At the r2SCAN+U level, ZnMnO<sub>2</sub> in Pna2<sub>1</sub> shows a maximum altermagnetic splitting ΔE<sub>max</sub> of 0.11 eV, a mean altermagnetic band splitting of 0.014 eV and an energy of the lowest non-altermagnetic order relative to the lowest altermagnetic order of 13.6 meV per magnetic atom.